GGA-PBE predicts that the (11-20) surface of InGaAsBi (space group R3m) (13.2 Å film) has a theoretical band gap Eg of 0.34 eV.

GGA-PBE predicts that the (101) CuAl2-type chromium diantimonide surface (space group I4/mcm) (film thickness 4.3 Å) has a magnetic moment per atom of 1.26 μ_B/atom.

GGA-PBEsol predicts that substitutional Ga on the Al site in rhombohedral ordered Sc0.6Al0.4N (space group R-3m) (on 1 of 8 sublattice sites) has a lattice parameter a of 3.068 Å, a c-axis length of 37.17 Å, a ⟨d⟩ from the doped site to its 6 NNs of 2.137 Å and a per-atom volume change ΔV/V0 of 0.558 %.

GGA-PBE gives the (001) monoclinic CuAl4 surface (space group C2/m) (film thickness 5.9 Å) a theoretical band gap Eg of 0.00 eV.

PBE+D3(BJ) predicts that a sheet of monoclinic ordered ZrSe1.5S0.5 (space group Cm) (layer number N = 1) has an average nearest-neighbor distance of 2.622 Å, a z_max − z_min of the atomic positions of 3.228 Å, a lattice parameter a of 3.732 Å and a unit cell dimension b of 6.449 Å.

DFT-LDA gives substitutional Mo on the W site in trigonal WSnS2Se2 (space group P3m1) (on 1 of 4 sublattice sites) (remark: doubtful: it includes the strain energy of another functional's geometry) a substitution energy E_sub of -0.42 eV.

r2SCAN+rVV10 predicts that tetragonal CaMnSi (space group P4/nmm) (remark: doubtful: it includes the strain energy of another functional's geometry) has a ΔHf of -0.36 eV atom⁻¹.

r2SCAN meta-GGA gives the (100) monoclinic IrCoGeSi surface (space group P21) (film thickness 4.6 Å) (remark: doubtful: it includes the strain energy of another functional's geometry) a surface energy per unit area of 1.59 J m-2.

DFT-LDA predicts that the (010) M'-yttrium tantalate surface (film thickness 16.6 Å) has an ionization energy of 7.87 eV.

DFT-LDA predicts that the (001) surface of monoclinic CoAl (cobalt aluminide) (space group C2/m) (film thickness 15.5 Å) has a DOS near EF (about ±0.2 eV) of 0.918 states/eV per atom, a DOS spin polarization near EF of -15.80 % and a largest local spin magnetic moment μ_spin of 0.304 μB.

GGA-PBEsol predicts that a neutral Ru-on-Th antisite in ThRu2 (space group I41/amd) (under +1% of biaxial strain in the (001) plane, 24-atom cell) has a DOS near EF (about ±0.4 eV) of 1.213 states/eV per atom.

DFT-LDA gives Si5C (space group I-4m2) a DOS near EF (about ±0.2 eV) of 0.041 states/eV per atom.

GGA-PBEsol gives a neutral Sn vacancy defect in rhombohedral ordered Sn1.5Ge1.5N4 (space group R-3m) (28 atoms/cell) a largest local spin magnetic moment μ_spin of 0.227 μB.

PET-OMat-S (machine-learned potential) predicts that substitutional Sb on the S site (site 1 of 3) in monoclinic Ta2PdS6 (space group C2/m) (on 1 of 18 sublattice sites) (remark: doubtful: it includes the strain energy of another functional's geometry) has a substitution energy E_sub of 2.09 eV.

GGA-PBE predicts that a neutral Si-on-Ge antisite (site 3 of 3) in trigonal ordered Ge0.25Si0.75 (space group P3m1) (supercell of 48 atoms, under silicon-rich conditions) (remark: doubtful: it includes the strain energy of another functional's geometry) has a defect formation enthalpy ΔHf of 0.07 eV.

PET-OMAD-S (machine-learned potential) predicts that substitutional Au on the Ag site in alpha′-Ag3In (on 1 of 24 sublattice sites) has a substitution energy E_sub of -0.18 eV.

PBE0@PBE predicts that a (0001) film of Ge3N4 (germanium nitride) (~8 Å thick, outermost N replaced by P) has an ionization energy of 6.97 eV.

GGA-PBE gives the (100) monoclinic ordered IrGe0.5Si0.5 surface (space group P21) (film thickness 4.8 Å) a DOS near EF (about ±0.2 eV) of 0.356 states/eV per atom.

GGA-PBEsol gives SrMg2Bi2 (space group P-3m1) (remark: doubtful) a theoretical band gap Eg of 0.49 eV.

PET-OMat-S (machine-learned potential) gives orthorhombic Co2PtPd (space group Pmmm) a lowest ω_opt(Γ) (< 0 if imaginary) of 91.16 cm^-1.

PBE+D3(BJ) predicts that a sheet of BiSbSe2Te (space group P2/m) (1 layer) has a conduction-band effective mass of 0.10 m₀.

GGA-PBE gives the (100) surface of TaAs (space group I41md) (8.7 Å film) an average nearest-neighbor distance of 2.582 Å, a height difference between the highest and lowest nuclei in the film of 7.168 Å and a minimum distance between any two atoms of 2.446 Å.

GGA-PBEsol predicts that the (100) surface of SiC (space group Ama2) (4.3 Å film) has an average nearest-neighbor distance of 1.739 Å, a height difference between the highest and lowest nuclei in the film of 4.277 Å and a minimum distance between any two atoms of 1.544 Å.

GGA-PBE predicts that the (11-20) NiAs-type manganese telluride surface (film thickness 6.3 Å) (remark: not the ground state) has a WF of 4.53 eV. Experiment gives MnTe (P63/mmc) a work function of 5.14 eV (film, UPS).

GGA-PBEsol gives the (100) tetragonal Ga2AlP2Sb surface (space group I-4m2) (film thickness 8.1 Å) (remark: doubtful: it includes the strain energy of another functional's geometry) a surface energy per unit area of 0.72 J m-2.

PW91 predicts that the (11-20) surface of Si2GeSn (space group P3m1) (6.2 Å film, hydrogen-capped) has an ionization energy of 5.09 eV.

r2SCAN meta-GGA predicts that substitutional Pb on the Ga site in a sheet of InGaSeTe (on 1 of 9 sublattice sites) (remark: doubtful: the moment doesn't fit the electron count, so bands are partly filled on this k-mesh) has a total spin moment per cell of 0.516 μB and a largest local spin magnetic moment μ_spin of 0.053 μB.

MACE-MPA-0 (machine-learned potential) gives the (100) surface of monoclinic MgSiO3 (magnesium metasilicate) (space group C2/m) (film thickness 5.2 Å) a surface energy per unit area of 0.82 J m-2.

GGA-PBEsol predicts that the (001) surface of tetragonal InBi (indium bismuthide) (space group P4/nmm) (film thickness 19.5 Å) has a surface energy per unit area of 0.28 J m-2.

DFT-LDA gives a sheet of trigonal ZrTe2 (zirconium ditelluride) (space group P-3m1) (layer number N = 1) a ΔHf of -0.81 eV atom⁻¹.

PBE+D4 predicts that the (100) orthorhombic In2GaNAs2 surface (space group Imm2) (film thickness 5.8 Å) has an EA of 4.18 eV.

GGA-PBEsol predicts that the (11-20) trigonal Al3N2As surface (space group P3m1) (film thickness 8.2 Å) has an EA of 4.12 eV.